DFT results

We ran HISS on H_i in the interface region of Al2O3 on In-terminated InAs(001) (7.1 Å into the InAs from interface 1, the upper cation-terminated (001) face of InAs against Al2O3, bonded to 1 As at charge +1, bonded to 1 In at charge -1) (remark: one site in one model; one charge is only metastable; its depth differs with its charge; the same calculation in HSE06 missed its lab check) and found that its trap energy ET − EV for the +1/-1 transition, with respect to the InAs valence band is 1.09 eV and its trap energy ET − EV for the 0/-1 transition, with respect to the InAs valence band is 0.61 eV.